DFT-r2SCAN predicts that the (100) facet of SnHgCu2Se2S2 in C2 has a surface formation energy of 0.30 J/m².